We ran PET-MAD-S 1.6 (machine-learned potential) on a neutral vacancy on the Pd sublattice (13-fold site) in La2Rh2Pd4B [#123] (36-atom cell, from the pure elements) and found that its formation energy is 1.4 eV.
When a neutral vacancy on the Se sublattice (next to 3 Ta) in TaWS2Se2 [#156] (24-atom cell, from the pure elements) is calculated with TM (remark: doubtful: it includes the strain energy of another functional's geometry), the formation energy is 2.6 eV.
When a neutral vacancy on the Mg sublattice (13-fold site) in Mg3Ag2Ga4Al2 [#164] (44-atom cell, from the pure elements) is calculated with DFT-PBEsol, the formation energy is 1.0 eV.
We ran DFT-r2SCAN on a neutral Al-on-Mn antisite in MnFe2Al [F-43m] (32-atom cell, from the pure elements) (remark: doubtful: the cell may not be fully relaxed) and found that its formation energy is 0.1 eV.
When neutral interstitial N in Ba2Sr2Pd [#123] (30-atom cell, from the pure elements) is calculated with DFT (LDA) (remark: doubtful: it includes the strain energy of another functional's geometry), the formation energy is -2.4 eV.
When a neutral vacancy on the O sublattice (site 2 of 3) in CaMg3O4 [#47] (32-atom cell, from the pure elements) is calculated with DFT-PBEsol, the formation energy is 6.5 eV.
We ran OFR2 on neutral antisite Te on the As sublattice in La2AsTe [#123] (32-atom cell, from the pure elements) (remark: doubtful: it includes the strain energy of another functional's geometry) and found that its formation energy is -0.4 eV.
When neutral antisite Sn on the Ca sublattice in Ca3CoIn3Sn2 [#189] (27-atom cell, from the pure elements) is calculated with DFT-r2SCAN, the formation energy is 1.2 eV.
When neutral antisite Si on the Sn sublattice in Nb4C2SiSn [#187] (32-atom cell, from the pure elements) is calculated with DFT-r2SCAN, the formation energy is 0.0 eV.
We ran DFT-r2SCAN on a neutral vacancy on the Ge sublattice (next to 1 Ge, 4 Si and 5 W) in W3MoGe4Si4 [#99] (48-atom cell, from the pure elements) and found that its formation energy is 1.7 eV.
When neutral antisite Al on the Ti sublattice in Ti2NbRu6Al3 [#164] (36-atom cell, from the pure elements) is calculated with MACE-MPA-0 (machine-learned potential), the formation energy is 0.5 eV.
We ran optB88-vdW on neutral antisite In on the Rh sublattice in RhPd2In4 [#139] (28-atom cell, from the pure elements) (remark: doubtful: it includes the strain energy of another functional's geometry) and found that its formation energy is 2.4 eV.
When neutral antisite Au on the Ir sublattice in ScIrAu2 [#123] (32-atom cell, from the pure elements) is calculated with DFT-HSE06 (remark: doubtful: it includes the strain energy of another functional's geometry), the formation energy is 0.6 eV.
We ran DFT-PBEsol on a neutral vacancy on the Fe sublattice in BaFe2C2 [#139] (25-atom cell, from the pure elements) and found that its formation energy is 2.6 eV.
When neutral antisite Zn on the Fe sublattice (site 2 of 3) in Fe3ZnAl4 [#123] (32-atom cell, from the pure elements) is calculated with BEEF-vdW (remark: doubtful: it includes the strain energy of another functional's geometry), the formation energy is 0.2 eV.
When a neutral vacancy on the La sublattice (site 2 of 2) in LaZnAl [#44] (24-atom cell, from the pure elements) is calculated with DFT-PBEsol, the formation energy is 2.9 eV.